DFT results

## HCOOH* → HCOO* + H* on Mo(110) already carrying 5.3 × 10¹⁴ I adatoms/cm², simulation cell of 1.12 nm² in the surface plane
optB88-vdW//rev-vdW-DF2 results
remark: the same calculation in rev-vdW-DF2 missed its lab check on clean surfaces' barriers; the layer rearranges into a higher form than its reference, and a lower one may exist; any barrier to entering the layer is left out
saddle-point energy with respect to the gaseous reactant: -0.53 eV

## reaction Rh(EtCp)(cod)* → Rh(cod)* + (EtCp)* on Rh(111) precovered with 7.6 O per nm², 1.57 nm² cell, cod: 1,5-cyclooctadiene
r²SCAN+rVV10//rev-vdW-DF2 results
remark: the same calculation in rev-vdW-DF2 missed its lab check on clean surfaces' barriers; the layer has a lower arrangement that the search missed; the layer rearranges into a higher form than its reference, and a lower one may exist; the search may have missed a lower arrangement of the layer; any barrier to entering the layer is left out; the saddle is mainly another motion than the bond's breaking; the slab's lower magnetic state isn't used
saddle-point energy with respect to the gaseous reactant: -0.60 eV

## the reaction Ir(C2H4)2(acac)* → Ir(C2H4)2* + acac* on Ir(211) precovered with 6.6 CH3 per nm², 1.82 nm² cell, acac: acetylacetonate
rev-vdW-DF2 results
remark: this method missed its lab check on clean surfaces' barriers; the barrier may be far too high, as the path may not begin at the reactant's lowest pose; any barrier to entering the layer is left out; DFT didn't follow the whole path
saddle-point energy with respect to the gaseous reactant: 0.07 eV

## surface step Ru(acac)2(CO)2* → Ru(acac)2(CO)* + CO* on a slab of Ru(10-15) carrying 5.9 preadsorbed O atoms per nm², 1.69 nm² cell, acac: acetylacetonate
RPBE//rev-vdW-DF2 results
remark: the layer rearranges into a higher form than its reference, and a lower one may exist; the search may have missed a lower arrangement of the layer; any barrier to entering the layer is left out; the top lies below the separated reactants or products
saddle-point energy with respect to the gaseous reactant: 1.65 eV